Q: What does DFT (PBEsol) give for Sr$_2$Pt$_8$SbP$_{11}$ (No. 1)?
A: The energy of mixing from SrPt4Sb6 and SrPt4P6 in the C2/c structure is 38.69 meV/atom.